DFT results

Q: What does rev-vdW-DF2 give for the surface reaction Ti(CH<sub>3</sub>)Cl_ads → Ti(CH<sub>3</sub>)_ads + Cl_ads on Ti<sub>5</sub>Si<sub>3</sub>(0001), Si/Ti termination?
A: The Ti-Cl distance in the transition state (breaking bond) is 2.86 Å, the magnitude of the transition state's imaginary frequency (rigid slab) is 85 cm-1, the net Bader charge on the adsorbate in the transition state is -0.14 e and the zero-point correction to the forward barrier is -0.01 eV.

Q: What does rev-vdW-DF2 give for the reaction Ti(CH3)Cl3* + Al* → Ti(CH3)Cl2* + AlCl* on Al-terminated Al3Ti(110) precovered with 17.1 Al per nm² (1.4 nm² cell) (remark: the surface itself rearranges; the program warned about an electronic state; the barrier may be too low, as DFT didn't follow the whole path; DFT didn't follow the whole path)?
A: The Ti-Cl distance in the transition state (breaking bond) is 2.34 Å, the Cl-Al distance in the transition state (forming bond) is 2.46 Å, the magnitude of the transition state's imaginary frequency (rigid slab) is 35 cm-1, the net Bader charge on the adsorbate in the transition state is -0.28 e and the zero-point correction to the forward barrier is -0.02 eV.